## H-passivated Si(110) with a single H bonded to every outermost Si atom, reaction Si-H* + PH2(tBu) → Si-PH(tBu)* + H2 (PH2(tBu) = (tert-butyl)phosphine), 1.25 nm² cell
r²SCAN+rVV10 results
interatomic distance across the newly formed P–Si bond in the relaxed product: 2.28 angstrom